With MACE-MPA-0 (machine-learned potential), we obtain for Sc4SnBi intermetallic (space group Imma, No. 74) a bulk modulus B of 54 GPa.
Calculations on IrRhNi2Al4 intermetallic (space group R-3m, No. 166) with PBEsol yield a bulk modulus B of 197 GPa.
Calculations on Y2CoZn intermetallic (space group P4/mmm, No. 123) with MACE-MPA-0 (machine-learned potential) yield a bulk modulus B of 72 GPa.
With PET-OMat-S (machine-learned potential), we obtain for Pd4AuCu intermetallic (space group P4/mmm, No. 123) a bulk modulus B of 155 GPa.
With MACE-MPA-0 (machine-learned potential), we obtain for ScHfRhCo intermetallic (space group F-43m, No. 216) a bulk modulus B of 147 GPa.
With rigid-ion Morse (force field), we obtain for Mg4SiGeO8 (space group Pmc21, No. 26) a bulk modulus B of 117 GPa.
Calculations on ZnCd3TeSe3 (space group Cm, No. 8) with PBEsol yield a bulk modulus B of 52 GPa.
With PET-MAD-S 1.6+D3(BJ) (machine-learned potential), we obtain for SnInCuTe2Se2 (space group P1, No. 1) a bulk modulus B of 33 GPa.
Calculations on MnNi3Ga2 intermetallic (space group P-3m1, No. 164) with r2SCAN yield a bulk modulus B of 162 GPa.
Calculations on Ca3LaAl8 (space group R3m) with MACE-MPA-0 (machine-learned potential) yield a bulk modulus B of 60 GPa.
Calculations on the potassium zinc cadmium hydride K6ZnCdH10 (space group I-42m, No. 121) with PET-OMAD-S (machine-learned potential) yield a bulk modulus B of 16 GPa.
With PBEsol, we obtain for Ti2Ag5 intermetallic (space group I4/mmm, No. 139) a bulk modulus B of 122 GPa.